crystal, case, functional, transition-state interatomic distance of the Si–Si bond made in the reaction [angstrom], d(H–Si) at the TS (bond formed) [angstrom], d(Si–H) at the TS (bond cleaved) [angstrom], lower limit of the transition-state imaginary frequency [1/cm]
"H-covered Si(110) surface, apart from the reacting sites", "reaction SiH3Cl(g) → SiH2Cl* + H* (dissociative adsorption) at two top atoms that surface each other across a trough (bare Si and bare Si), cell cross-section 1.25 nm² parallel to the surface", r2SCAN+rVV10, 3.00, 2.19, 1.56, 412